TiNiSi2 (space group #123) (-1% biaxial strain in the (001) plane) was studied in PBEsol, where its density of states N(E) averaged over approximately EF ± 0.2 eV equals 0.489 states/eV per atom, its Fermi-surface average of vF equals 4.239 10⁵ m/s, its strain energy per atom equals 2.795 meV per atom and its mean in-plane stress σ∥ (positive = tensile) equals -3.021 GPa. Within PBE, KLiAu2S2 (space group #38) (-0.8% biaxial strain in the (001) plane) (remark: doubtful) is found to have a unit-cell parameter a of 6.380 Å. MoW2NbC4 (space group Pmm2) (on the lattice of CrW2NbC4) was studied in PBEsol, where its density of states N(E) averaged over approximately EF ± 0.2 eV equals 0.343 states/eV per atom. tungsten difluoride dioxide (space group #26) (+1% biaxial strain in the (100) plane) was studied in rev-vdW-DF2 (remark: doubtful), where its longest W bond length in the first coordination shell equals 2.157 Å.